Computed values

Crystal & Space group & System & Theory & Remark & Result \\
\hline
As6Hf4PbSn & I-42m, #121 & (100) biaxial strain, ε∥ = +1.6%, ε⊥ = 0 & r2SCAN & doubtful & density of states within about 0.4 eV of the Fermi level 0.400 states/eV per atom; energy relative to the unstrained cell 8.598 meV/atom \\
PtGa & Pm-3m & - & rSCAN & - & density of states within about 0.4 eV of the Fermi level 0.389 states/eV per atom \\
MoNi2Ti3 & P4/mmm, #123 & - & MS-B86bl & - & density of states within about 0.4 eV of the Fermi level 1.041 states/eV per atom \\
PZn2 & C2/m, #12 & - & optB86b-vdW & - & density of states within about 0.4 eV of the Fermi level 0.291 states/eV per atom \\
S3ScSe3Y5 & Cm, #8 & - & AM05 & - & density of states within about 0.4 eV of the Fermi level 0.287 states/eV per atom \\
Ru2PtAl3 & P2/m & - & SCAN & - & density of states within about 0.4 eV of the Fermi level 0.332 states/eV per atom \\
Bi3La3SeTe2Y3 & Cm, #8 & external pressure of 4 GPa & LDA & - & density of states within about 0.4 eV of the Fermi level 0.468 states/eV per atom \\
NbNi2Si2 & Fmmm, #69 & - & PBEsol & - & density of states within about 0.4 eV of the Fermi level 0.572 states/eV per atom \\
BaCdRh2 & R-3m, #166 & - & PBEsol & doubtful: it relaxed to a cell whose proportions differ from the given one's by over 8% & density of states within about 0.4 eV of the Fermi level 0.788 states/eV per atom; highest zone-centre vibration of the computed cell 217.9 cm⁻¹ \\
Ti4S5Te3 & P3m1 & - & HSE06 & - & density of states within about 0.4 eV of the Fermi level 0.341 states/eV per atom \\
N6W5Zr & P-3m1, #164 & - & r2SCAN & - & density of states within about 0.4 eV of the Fermi level 0.527 states/eV per atom \\
CuSb3Ti2 & P-4m2, #115 & - & r2SCAN+SOC & - & density of states within about 0.4 eV of the Fermi level 0.697 states/eV per atom \\
AgAu3In8 & Pm-3m, #221 & - & LDA & - & density of states within about 0.4 eV of the Fermi level 0.316 states/eV per atom; energy of mixing from AuIn2 and AgIn2 in the Fm-3m structure 0.322 meV/atom \\
V3PtS3Se5 & P3m1 & on the lattice of Sn3PtS3Se5 & rev-vdW-DF2 & - & density of states within about 0.4 eV of the Fermi level 0.768 states/eV per atom; spin polarisation near the Fermi level 79.08 %; largest spin moment on one atom 1.473 μB \\
Al6As4GaN3 & C2/m, #12 & - & r2SCAN & - & density of states within about 0.4 eV of the Fermi level 0.154 states/eV per atom \\
ZrTiTa4Mo6 & C2/m & - & PBEsol & - & density of states within about 0.4 eV of the Fermi level 0.996 states/eV per atom \\
CNTi8 & Fm-3m, #225 & - & r2SCAN & - & density of states within about 0.4 eV of the Fermi level 1.150 states/eV per atom; highest zone-centre vibration of the computed cell 603.6 cm⁻¹; energy of mixing from Ti4N and Ti4C in the Pm-3m structure -5.097 meV/atom \\
Au2BiGe2Sb & Pm, #6 & - & BEEF-vdW & - & density of states within about 0.4 eV of the Fermi level 0.527 states/eV per atom; energy of mixing from AuGeBi and AuGeSb in the P3m1 structure 4.155 meV/atom \\
MgNbPt2 & Cmmm, #65 & - & MS-PBEl & - & density of states within about 0.4 eV of the Fermi level 0.399 states/eV per atom \\
MoZr3Nb2N6 & P-6m2 & on the lattice of HfZr3Nb2N6 & HSE06 & - & density of states within about 0.4 eV of the Fermi level 0.373 states/eV per atom \\
MoRu3Al2 & P4/mmm & - & r2SCAN & - & density of states within about 0.4 eV of the Fermi level 0.585 states/eV per atom; highest zone-centre vibration of the computed cell 361.0 cm⁻¹ \\
S6Sn3Te2Ti & P3m1, #156 & ε = -4.5% along [11-20], all other strain components zero & rVV10 & - & density of states within about 0.4 eV of the Fermi level 0.339 states/eV per atom; energy relative to the unstrained cell 13.21 meV/atom; uniaxial stress, positive in tension -3.730 GPa \\
Al2C2La3Y3 & Fmmm, #69 & - & PBEsol & - & density of states within about 0.4 eV of the Fermi level 0.665 states/eV per atom; shear modulus (Hill average) 46.65 GPa; Young's modulus (Hill average) 114.0 GPa; Poisson's ratio (Hill average) 0.222; longitudinal speed of sound in a polycrystal 5.066 km/s; transverse speed of sound in a polycrystal 3.030 km/s \\
C2SiV2W & P63/mmc, #194 & - & WC & - & density of states within about 0.4 eV of the Fermi level 0.744 states/eV per atom \\
N6Nb3Ta2Ti & P3m1, #156 & - & HSE06 & - & density of states within about 0.4 eV of the Fermi level 0.199 states/eV per atom \\
HgMnS2 & P3m1, #156 & at the lattice parameters of CdHgS2 & LDA & - & density of states within about 0.4 eV of the Fermi level 0.193 states/eV per atom; spin polarisation near the Fermi level -41.99 %; largest spin moment on one atom 4.289 μB \\
Al5Ru & I4/mcm, #140 & - & PBEsol & - & density of states within about 0.4 eV of the Fermi level 0.453 states/eV per atom \\
InBi & F-43m & - & BLYP & - & density of states within about 0.4 eV of the Fermi level 0.207 states/eV per atom \\
YGe2 & Fddd & - & HSE06 & - & density of states within about 0.4 eV of the Fermi level 0.306 states/eV per atom; highest zone-centre vibration of the computed cell 236.2 cm⁻¹ \\
Mo2NbW & Ama2, #40 & - & r2SCAN+SOC & - & density of states within about 0.4 eV of the Fermi level 0.684 states/eV per atom; energy of mixing from Nb3W and Mo3W in the Pm-3n structure -29.83 meV/atom \\
C6NbTi5 & P-3m1, #164 & - & SG4 & - & density of states within about 0.4 eV of the Fermi level 0.220 states/eV per atom \\
CuPSe & Pnma, #62 & at the lattice parameters of CuPS & PBEsol & - & density of states within about 0.4 eV of the Fermi level 0.196 states/eV per atom \\